DFT results

Crystal; Space group; Method; Remark; Enthalpy of mixing ΔH_mix from the Pbcn end members La2O3 and Ga2O3 [meV/atom]
La7GaO12; P1; SevenNet-l3i5 (machine-learned potential); doubtful: the cell and its end members may not have kept one structure; 29.59